DFT results

With PET-OMAD-S (machine-learned potential), we obtain for Pd2Si (space group P-62m) (-2% biaxial strain in the (11-20) plane) a strain-induced change in total energy of 5.628 meV atom⁻¹ and an avg. in-plane stress (+ = tension) of -3.234 GPa.